Simulation summary

At the rev-vdW-DF2 level, SiH3 on the mixed cobalt/silicon-terminated CoSi (100) surface shows a shortest bond from adsorbate Si to surface Co of 2.27 Å, a shortest bond from adsorbate Si to surface Si of 2.77 Å, a shortest bond from adsorbate H to surface Co of 1.58 Å and a longest Si-H bond length within the adsorbate of 1.74 Å.

At the rev-vdW-DF2 level, cyclo-CH(SiH)CHCHCHCH/CoSi2(110) (Co/Si termination) shows a shortest bond from adsorbate Si to surface Co of 2.25 Å, a shortest bond from adsorbate Si to surface Si of 2.34 Å, a shortest bond from adsorbate C to surface Si of 1.98 Å, a shortest bond from adsorbate C to surface Co of 2.10 Å, a Si-H bond length within the adsorbate of 1.50 Å and a Si-C bond length within the adsorbate of 1.90 Å.